Simulation summary

[rev-vdW-DF2] YPt2Ga, (10-10) film, about 11 Å thick (on the ordered crystal's own axes): work function Φ = 3.95 eV
[MGGAC] Ni₅Co₃ in Pmm2, orthorhombic, neutral Co on the Ni site (site 4 of 5), supercell of 32 atoms: density of electronic states g(E) within roughly 0.4 eV on either side of the Fermi level = 0.936 states/eV per atom, spin polarization ratio near the Fermi energy = -71.75 %, cell spin magnetic moment = 37.96 μ_B, max. atomic spin moment ms = 2.017 μ_B
[r²SCAN] CoV₃Ta₂ in R3̄m, rhombohedral, neutral vacant vanadium site, supercell of 24 atoms: average outward displacement of the defect's nearest neighbors = -0.097 Å, maximum host-atom displacement Δr_max = 0.146 Å
[GGA-PBEsol] Pt₄Rh₅Ir in P4/mmm, tetragonal, Au atom occupying a Rh lattice site (site 1 of 3), 10% Au-doped: density of electronic states g(E) within roughly 0.4 eV on either side of the Fermi level = 1.450 states/eV per atom
[GGA-PBEsol] Cu₂Ni₃Co in Pmn2₁, orthorhombic: calculated band gap = 0.00 eV
[optB86b-vdW] (110)-oriented SnNiNb surface in F4̄3m, cubic, 6.3-Å-thick slab: density of electronic states g(E) within roughly 0.2 eV on either side of the Fermi level = 0.638 states/eV per atom
[r²SCAN] CoRuCaAs₂ in I4̄m2, tetragonal (remark: doubtful: it includes the strain energy of another functional's geometry): heat of formation = -0.64 eV atom⁻¹
[HSE06] (110)-oriented Zn₃NbTi₂ surface in P4/mmm, tetragonal, 4.0-Å-thick slab: density of electronic states g(E) within roughly 0.2 eV on either side of the Fermi level = 0.886 states/eV per atom